Calculated properties

With HSE06 on r²SCAN geometries, we obtain for a Ga atom (neighbours O at 1.86, 1.90 and 1.90 Å; H at 1.55 Å; nearest metal Ga at 2.77 Å; 1.55 Å from the defect) at interstitial H (charge -1; as H on metal; nearest metals Ga at 1.5 Å, Zn at 2.4 Å, Ga at 2.5 Å, Ga at 2.9 Å and Ga at 3.3 Å) in gallium zinc oxide (amorphous, 2 Ga per 1 Zn) (remark: such values missed their lab check; a learned potential made the glass; usually not the lowest form at this charge) a quadrupole coupling C_Q of ⁷¹Ga of -27.5 MHz and a field-gradient asymmetry η of 0.40.
Calculations on Re on Al's site in NbAl3 [I4/mmm] (the lowest of the inequivalent sites) with optB86b-vdW on r²SCAN geometries (remark: not checked against measurements) yield a solution energy (against bulk Re and bulk Al) of 2.09 eV.
With r²SCAN+rVV10, we obtain for the ligand transfer F* + SiCl3(CH3) → Cl* + SiFCl2(CH3), which hands Cl to a top Sn atom (originally bonded to 6 F) on SnF4(001) surface (1.65 nm² cell) (remark: not checked against measurements) an adsorption energy before reaction (negative if bound) of -0.41 eV, a reaction energy (from the separated reactants to the separated products) of -0.82 eV, a reaction energy (from the separated reactants to the adsorbed products, before desorption) of -1.27 eV and a desorption energy of the gaseous product of 0.45 eV.
With binary-encounter-Bethe (BEB) theory on G0W0 levels//ωB97X-D3(BJ), we obtain for gaseous TeMe(SH) (name: methyl(sulfanyl)tellurium) (remark: not checked against measurements) an electron-impact ionization rate coefficient (Maxwellian electrons, kT = 2 eV) of 9.1e-16 m³/s, an electron-impact ionization rate coefficient (Maxwellian electrons, kT = 3 eV) of 5.6e-15 m³/s, an electron-impact ionization rate coefficient (Maxwellian electrons, kT = 5 eV) of 2.8e-14 m³/s and an electron-impact ionization rate coefficient (Maxwellian electrons, kT = 10 eV) of 1.2e-13 m³/s.
Calculations on the dissociation of adsorbed N2H4 into adsorbed NH2NH and H on CH2CHCH2-precovered Rh(211) (2.8 CH2CHCH2 per nm²) (1.07 nm² cell) with harmonic transition-state theory on optB88-vdW//rev-vdW-DF2 (remark: the same calculation in rev-vdW-DF2 missed its lab check on clean surfaces' barriers; any barrier to entering the layer is left out) yield a log10 of the reaction probability per collision from the gas (300 °C, if the layer doesn't block it) of 0.0.
With spin-polarized r²SCAN+rVV10 on geometries relaxed without spin, we obtain for an orthorhombic (Pca2_1) Hf0.5Zr0.5O2(001) ferroelectric capacitor with Ta-terminated TaN(111) electrodes at zero bias (8 cation planes thick, ordered alloy, rock-salt TaN strained to fit the film, abrupt single-domain model, polarization counted from cubic fluorite, with 1 O added for each outermost cation at its top interface, polarized away from the top interface) (remark: not checked against measurements; an electrode reconstructed in the reference capacitor; includes any change in the interface's reconstruction) an energy change from the stoichiometric interface (relative to O2 at 0 K, uncorrected) of -5.11 eV per O added.
With DFT-LDA, we obtain for AlInSe3 quintuple layer of α-In2Se3 type (Se-In-Se-Al-Se from the top) (the polar form is the one with its fourfold metal below, in a form with sixfold metals and the middle anion centred (AbCaB), on the polar form's lattice) (remark: not checked against measurements) an energy relative to the polar form of 133.20 meV per 5-atom cell.
With HSE06 on r²SCAN geometries, we obtain for an O atom (bonded to 3 In at 2.10 to 2.15 Å) in indium zinc oxide (amorphous, 2 In per 1 Zn) (defect-free, quenched sample 5) (remark: such values missed their lab check; a learned potential made the glass) a quadrupole coupling C_Q of ¹⁷O of 3.50 MHz.
With HSE06 hybrid DFT, we obtain for a silicon substitutional complexed with an interstitial fluorine atom in alpha-germanium (at the measured lattice, charge +1, C1 symmetry, local vibrational mode: the highest of 4, shared by the defect's Si and F) a harmonic wavenumber (64-site cell, one k-point) of 652 cm-1.
Calculations on a surface Cu atom (bonded to 8 Cu, and to C of the adsorbate; 0.1 Å above the adsorbate-free surface's top heavy atom; one of 3 alike) beside intact adsorbed Ru(EtCp)2 on bare Cu(100) (coverage 0.99 per nm²) with r²SCAN on r²SCAN+rVV10 geometries (remark: partly dissociated, with a bond stretched by over 18%) yield a Bader charge of Cu (ground state) of 0.13 e, a Bader charge of Cu (with the core hole, counting its charge) of 0.61 e and a range of the initial-state Cu 2p3/2 shifts over the like atoms (highest less lowest) of 0.18 eV.
With r2SCAN meta-GGA, we obtain for carbon at the arsenic position complexed with a gallium antisite on the arsenic site in cubic gallium monoarsenide (charge +1) (remark: the ground state's spin is unsure) a Bader charge of Ga (one atom 4.3 Å from the defect's centre) of 0.44 e, a Bader charge of As (mean over 2 atoms 4.5 Å from the defect's centre) of -0.63 e, a Bader charge of As (mean over 2 atoms 5.1 Å from the defect's centre) of -0.67 e, a Bader charge of As (mean over 2 atoms 5.2 Å from the defect's centre) of -0.67 e, a Bader charge of As (mean over 2 atoms 5.4 Å from the defect's centre) of -0.63 e and a Bader charge of As (one atom 5.9 Å from the defect's centre) of -0.67 e.
Calculations on a bilayer of GaSe-type Ga2SSe (Se-Ga-Ga-S from the bottom) on GaSe in AbbA BaaB stacking (sites lettered from the bottom, anions in capitals, strained to a common lattice) with r²SCAN+rVV10 (remark: not checked against measurements) yield a theoretical band gap of 2.14 eV.
Calculations on a Zn atom (neighbours O at 1.96, 2.00 and 2.02 Å; H at 1.65 Å; nearest metal Zn at 2.93 Å; 1.65 Å from the defect) at interstitial H (charge -1; as H on metal; nearest metals Zn at 1.7 Å, Zn at 1.7 Å, Zn at 3.2 Å, Ga at 3.3 Å and Ga at 3.3 Å) in gallium zinc oxide (amorphous, 1 Ga per 1 Zn) with LAK on r²SCAN geometries (remark: such values missed their lab check; a learned potential made the glass; usually not the lowest form at this charge) yield a quadrupole coupling C_Q of ⁶⁷Zn of 15.7 MHz and a field-gradient asymmetry η of 0.48.
With DD-PBE0 on HSE06 geometries, we obtain for titanium at the zirconium position complexed with yttrium at the zirconium position in monoclinic zirconium(IV) oxide (charge 0, spin 1/2, about C1 symmetry, nucleus: Ti with 6 O at 1.85 to 2.14 Å, part of the defect, 2.85 Å from the atom with the most spin) (remark: transition-metal guests' couplings missed their lab check; a lower, rearranged state exists) an isotropic ⁴⁷Ti hyperfine coupling a of 0.96 MHz and an axial ⁴⁷Ti hyperfine coupling b (A∥ = a + 2b) of 0.07 MHz.
With r²SCAN on HSE06 geometries, we obtain for C on N's site next to S on N's site in BN [F-43m] (charge +1, spin 1/2, about Cs symmetry, nucleus: B with 3 N at 1.56 to 1.59 Å and 1 C at 1.57 Å, 1.57 Å from the atom with the most spin, mean of 2 alike) a quadrupole coupling eQVzz/h of ¹¹B of -1.39 MHz and a net spin on the atom (in its Voronoi cell) of -0.004 electrons.
Calculations on As replacing Si at the (111) twin boundary in NiSi with the MnP structure (one solute atom per 1.14 nm²) with r2SCAN meta-GGA (remark: not checked against measurements; the cut leaves faces that lie above the crystal's plain ones) yield a Rice-Wang change in the work of separation per solute atom (negative if embrittling) (solute left where the cleavage finds it) of -0.81 eV, a change in the work of separation per area (solute left where the cleavage finds it) of -0.11 J/m² and a free-surface segregation energy from a substitutional site in bulk NiSi (negative if bound) (solute left where the cleavage finds it) of -1.12 eV.
Calculations on near-interface Pt_Si in the SiO2/Si(001) system (3.6 Å into the Si from interface 1) with HISS (remark: one site in one model; one charge is only metastable) yield a transition level above valence band of Si (+2/+1) of -0.33 eV and a transition level above valence band of Si (-1/-2) of 1.56 eV.
Calculations on a Ga atom (bonded to 4 O; 3.32 Å from the defect) at an O vacancy holding one H (charge -1; as H on metal; the missing O was bonded to 3 Ga; nearest metals Ga at 1.9 Å, Ga at 1.9 Å, Ga at 2.0 Å, Ga at 2.6 Å and Ga at 3.2 Å) in amorphous-phase Ga2O3 with HSE06 on r²SCAN geometries (remark: such values missed their lab check; a learned potential made the glass; metals trap two of the electrons) yield a quadrupole coupling C_Q of ⁷¹Ga of -27.7 MHz.
With LAK ΔSCF on r²SCAN geometries, we obtain for a Hf atom (bonded to 1 N at 2.03 Å and 5 O at 2.11 to 2.21 Å; bonded to the added N; 3.2 Å into the monoclinic HfO2(010) from the electrode's outer plane) at N on O's site (4.5 Å into the monoclinic HfO2(010) from the electrode's outer plane) in a stack of Mo(110)/m-HfO2(010)/Mo(110) stack with 5.6 extra O atoms per nm² (remark: atoms' shifts narrowly missed their lab check; one small model of the interface; the oxide's binding energies are probably too high) a difference of the Hf 4f binding energy from that of gaseous HfF4 (the solid's counted from the Fermi level, and the gas's from the vacuum level) of -9.02 eV.
Calculations on the aqueous oxidation of the Ge-Ge bond of Ge(SiH3)2(OH)-GeH3 (a cluster model of SiGe) by peracetic acid (3 further explicit waters, etchant at 1 mol/L, one-step oxidation) with r²SCAN-D4/SMD//B3LYP-D4 (remark: this method missed its lab check) yield a Gibbs energy of the transition state relative to the separated reactants (2 Ge-O bonds form, Ge-Ge breaks, O-O breaks and H transfer, 25 °C) of 83.0 kJ/mol.
With ωB97M-V/SMD//B3LYP-D4, we obtain for the third transition state for W–O bond cleavage in WO2(OH)-OWO2OH (WO3 cluster model) by H2SO4 in water (3 further explicit waters, etchant at 1 mol/L, its parts already together, a path on which the metal first binds the new group; at this point: W-O breaks) a W-O Wiberg bond order (bond to the leaving group) of 0.04.
With r2SCAN meta-GGA, we obtain for scandium at the lithium position in ferroelectric lithium metaniobate [R3c] a unpaired electrons (charge +2) of 0.0 and a unpaired electrons (charge +1) of 1.
Calculations on an ordered monolayer of the thiol C12H26S (R-SH → RS* + ½ H2, R = dodecyl) on clean Al(111) single-crystal surface (3.63 molecules per nm², 1 per cell) with r²SCAN+rVV10 on rev-vdW-DF2 geometries (remark: this kind of calculation missed its lab check; such changes were mostly too negative; a thicker slab binds a little more weakly) yield a change in work function on coating of -0.93 eV.
Calculations on a C atom (in CH4AlO; bonded to 3 H and Al) of the adsorbed product of the step O-AlMe2* + H2O → O-AlMe(OH)* + CH4 (earlier: AlMe3 monomer binds at O-H and loses Me as CH4) on amorphous HfO2 with 6.7 OH groups/nm² (coverage 0.84 per nm²) with r²SCAN on r²SCAN+rVV10 geometries (remark: one small patch, and a learned potential made the glass; the product may have lower forms) yield a Bader charge of C (ground state) of -0.63 e, a Bader charge of C (with the core hole, counting its charge) of -1.35 e and an adsorbate's gain of Bader electrons with the core hole (which overstates the charge transfer) of 0.12.
Calculations on carbon at the oxygen position complexed with an interstitial hydrogen atom in bixbyite diindium trioxide (charge 0, spin 1/2, about C1 symmetry, nucleus: H with 1 C at 1.10 Å, part of the defect, 1.1 Å from the atom with the most spin) with r²SCAN on HSE06 geometries (remark: this charge is never the stable one) yield an isotropic ¹H hyperfine coupling a of -38.8 MHz, an axial ¹H hyperfine coupling b (A∥ = a + 2b) of -15.9 MHz and a net spin on the atom (in its Voronoi cell) of 0.060 electrons.
With HSE06 hybrid DFT, we obtain for cobalt at the tin position in rutile tin(IV) oxide (charge +1, spin 1, about C2v symmetry, nucleus: O with 1 Co at 1.99 Å and 2 Sn at 2.28 Å, 1.99 Å from the atom with the most spin) (remark: the ground state is unsure) a net p spin on the atom (in its PAW sphere) of 0.693 electrons.
Calculations on intact adsorbed AlCl3 on β-Si3N4(0001) slab with 6.0 F and 6.0 NH per nm² on its surface (coverage 0.67 per nm²) with r²SCAN on r²SCAN+rVV10 geometries yield a shift of the vacuum level by the adsorbate (relative to the adsorbate-free surface) of 0.65 eV.
With r²SCAN+rVV10, we obtain for a free-standing rutile (P42/mnm) TiO2(001) slab with 10 cation layers (2×2 cell, with 4 HF taken up on each face per 84 Å² cell) (remark: not checked against measurements) a change from the bulk in the spacing between cation layers 1 and 2 (counted from the surface, mean of both faces) of -18.9 %, a change from the bulk in the spacing between cation layers 2 and 3 (counted from the surface, mean of both faces) of 17.5 %, a change from the bulk in the spacing between cation layers 3 and 4 (counted from the surface, mean of both faces) of -14.6 %, a change from the bulk in the spacing between cation layers 4 and 5 (counted from the surface, mean of both faces) of 14.1 % and a change from the bulk in the spacing between cation layers 5 and 6 (counted from the surface, mean of both faces) of -13.2 %.
Calculations on the substitutional Ru-Cl pair (both on Mo sites) in Mo (molybdenum) [Im-3m] (108-site supercell, 3.04 Å apart, on lattice sites 2.73 Å apart, sharing no host neighbours) with r2SCAN meta-GGA yield a shortest Cl-Mo distance of 2.48 Å and a displacement of Cl off the lattice site of 0.29 Å.
With r²SCAN+rVV10, we obtain for B3-type ZnO:Sc with cation-site occupancies of 12.5% Sc and 6.25% compensating vacancies (stress-free, one quasi-random Zn39Sc6O48 cell) a mean Bader charge of Zn of 1.28 e, a mean Bader charge of Sc of 2.05 e and a mean Bader charge of O of -1.29 e.
With ωB97M-V//ωB97X-D3(BJ), we obtain for gaseous Co(C2Me2) (name: (2-butyne)cobalt) (remark: not checked against measurements; a ground state's spin is unsure) an adiabatic ionization energy of 5.57 eV.
Calculations on a C atom (in a molecule with no bond to the surface; bonded to 4 C; C-C 1.53 to 1.54 Å) of intact adsorbed 2,2,6,6-tetramethyl-3,5-heptanedione (enol) on hydroxylated α-Al2O3 (0001) facet with bridge-bonded OH at a surface concentration of 15.3/nm² (coverage 0.73 per nm²) with r²SCAN on r²SCAN+rVV10 geometries yield a Bader charge of C (ground state) of 0.07 e, a Bader charge of C (with the core hole, counting its charge) of -1.00 e and an adsorbate's gain of Bader electrons with the core hole (which overstates the charge transfer) of 0.06.